Simulation summary

Calculations on NaAgPdH4 (P42/mmc, tetragonal) with GGA-PBE yield a formation enthalpy of -0.02 eV/atom.

With SevenNet-l3i5 (machine-learned potential), we obtain for CuS (P63mc, hexagonal) a formation enthalpy of -0.19 eV/atom. In the lab, CuS (covellite, P63/mmc) shows a formation enthalpy of -53.1 kJ/mol, or -0.275 eV/atom (298.15 K).

Calculations on V2WGe6 (C222, orthorhombic) with RPBE yield a formation enthalpy of 0.00 eV/atom.

With LAK, we obtain for MgHf2O5 (Cmcm) a formation enthalpy of -3.70 eV/atom.

Calculations on Bi2O2BrI (P4mm) with MACE-MPA-0+D3(BJ) (machine-learned potential) yield a formation enthalpy of -1.38 eV/atom.

With AM05, we obtain for D03 Mn3Ge (remark: doubtful) a formation enthalpy of -0.17 eV/atom.

With RPBE, we obtain for SnGeSiN4 (I212121, orthorhombic) (remark: doubtful: it includes the strain energy of another functional's geometry) a formation enthalpy of 0.04 eV/atom.

With GGA-PBE, we obtain for ZrTaN2 (P-6m2, hexagonal) a formation enthalpy of -1.36 eV/atom.

Calculations on Mo2SSe3 (P-3m1, trigonal) with PBE+D3(BJ) yield a formation enthalpy of -0.76 eV/atom.

With r²SCAN, we obtain for B2 NiSi (Pm-3m, cubic) a formation enthalpy of -0.24 eV/atom. Experiment gives NiSi (Pnma) a formation enthalpy of -20.6 kcal/mol (298 K).

Calculations on LaSc2N3 (P-3m1, trigonal) with GGA-PBEsol yield a formation enthalpy of -1.68 eV/atom.

Calculations on CaPdCdGa2 (P4/nmm, tetragonal) with GGA-PBEsol yield a formation enthalpy of -0.55 eV/atom.